Calculated properties

model 3 of the SiO₂/Si(001) interface, Si dangling bond (backed by three Si, a centre of the Pb family) near the interface, 0.9 Å into the Si from interface 1, total charge 0, reaction: Si-H + HF → Si-F + H2 by RPBE + transition-state theory with a kT/h prefactor (remark: one path at one site in one model; not checked against measurements) → common logarithm of the forward rate coefficient in s⁻¹, with zero-point correction, at 125 °C -3.2, common logarithm of the forward rate coefficient in s⁻¹, with zero-point correction, at 400 °C 3.6
CuAu-I ordered InGaAs2 (P-4m2), Hg on Ga's site, In and Ga in alternate (001) planes (the real alloy is mostly random), charge -1 by r2SCAN meta-GGA (remark: such values missed their lab check, which had only other elements; one k-point can split like atoms by about 0.3 eV) → initial-state EB(defective) − EB(pristine) for In 3d, averaged over 8 atoms 4.2 Å from the defect center -0.28 eV, initial-state EB(defective) − EB(pristine) for Ga 2p, averaged over 4 atoms 4.2 Å from the defect center -0.33 eV